First-principles data

formula & symmetry & functional & result \\
\hline
YAgZnGa2 & I-4m2 & r²SCAN & electric field gradient (EFG) V$_{zz}$ at yttrium nuclei 3.88 ×10²¹ V/m²; EFG asymmetry parameter η at the Y site 0.00; electric field gradient (EFG) V$_{zz}$ at silver nuclei -2.75 ×10²¹ V/m²; EFG asymmetry parameter η at the Ag site 0.00; electric field gradient (EFG) V$_{zz}$ at zinc nuclei -1.33 ×10²¹ V/m²; EFG asymmetry parameter η at the Zn site 0.00 \\
Ba$_2$Cu$_2$ThS$_5$ & C2/m & r²SCAN & electric field gradient (EFG) V$_{zz}$ at barium nuclei 5.07 ×10²¹ V/m²; EFG asymmetry parameter η at the Ba site 0.83; modulus of the barium nuclear quadrupole coupling e²Qq/h 28.9 MHz; frequency of the uppermost Ba NQR line 16.1 MHz; electric field gradient (EFG) V$_{zz}$ at copper nuclei 1.55 ×10²¹ V/m²; EFG asymmetry parameter η at the Cu site 0.54 \\
C$_{13}$H$_4$BF$_{10}$NO$_2$S & P$\bar{1}$ & r2SCAN+rVV10 & electric field gradient (EFG) V$_{zz}$ at boron nuclei 3.71 ×10²¹ V/m²; EFG asymmetry parameter η at the B site 0.08; modulus of the boron nuclear quadrupole coupling e²Qq/h 3.64 MHz; frequency of the uppermost B NQR line 1.82 MHz; electric field gradient (EFG) V$_{zz}$ at nitrogen nuclei -5.58 ×10²¹ V/m²; EFG asymmetry parameter η at the N site 0.93 \\
MgHfTi & P4/nmm & r²SCAN & electric field gradient (EFG) V$_{zz}$ at magnesium nuclei -1.03 ×10²¹ V/m²; EFG asymmetry parameter η at the Mg site 0.00; modulus of the magnesium nuclear quadrupole coupling e²Qq/h 4.94 MHz; frequency of the uppermost Mg NQR line 1.48 MHz; electric field gradient (EFG) V$_{zz}$ at hafnium nuclei 1.49 ×10²¹ V/m²; EFG asymmetry parameter η at the Hf site 0.00 \\
Ba2ZnGa3 & Fmmm & r²SCAN & electric field gradient (EFG) V$_{zz}$ at zinc nuclei 6.69 ×10²¹ V/m²; EFG asymmetry parameter η at the Zn site 0.05; modulus of the zinc nuclear quadrupole coupling e²Qq/h 19.7 MHz; frequency of the uppermost Zn NQR line 5.92 MHz \\
UPtIn & P-62m & r²SCAN & electric field gradient (EFG) V$_{zz}$ at indium nuclei 5.48 ×10²¹ V/m²; EFG asymmetry parameter η at the In site 0.74; modulus of the indium nuclear quadrupole coupling e²Qq/h 102 MHz; frequency of the uppermost In NQR line 16.3 MHz \\
La$_3$AlTiS$_7$ & P6$_3$ & r²SCAN & electric field gradient (EFG) V$_{zz}$ at lanthanum nuclei -10.8 ×10²¹ V/m²; EFG asymmetry parameter η at the La site 0.52; modulus of the lanthanum nuclear quadrupole coupling e²Qq/h 54.0 MHz; frequency of the uppermost La NQR line 11.3 MHz; electric field gradient (EFG) V$_{zz}$ at aluminum nuclei -0.178 ×10²¹ V/m²; EFG asymmetry parameter η at the Al site 0.45 \\
Ba$_3$CdGe$_2$O$_8$ & P$\bar{3}$m1 & r²SCAN & electric field gradient (EFG) V$_{zz}$ at cadmium nuclei -3.80 ×10²¹ V/m²; EFG asymmetry parameter η at the Cd site 0.00; electric field gradient (EFG) V$_{zz}$ at germanium nuclei -6.55 ×10²¹ V/m²; EFG asymmetry parameter η at the Ge site 0.00; modulus of the germanium nuclear quadrupole coupling e²Qq/h 31.1 MHz; frequency of the uppermost Ge NQR line 5.18 MHz \\